First-principles data

compound  system  theory  remark  mean ICOHP in the starting surface of the oxygen–hafnium back bonds that remain intact, surface O subsequently bonded to 1 added H [eV]  ⟨ICOHP⟩ of intact O–Hf backbonds, after modification, surface O with 1 added H [eV]
HF-exposed hydroxylated m-HfO2(001) (starting surface 7.6 bridging OH/nm², HF uptake 3.8 per nm²)  1.05 nm² slab cell  r2SCAN+rVV10  from a provisional projection  -6.67  -4.44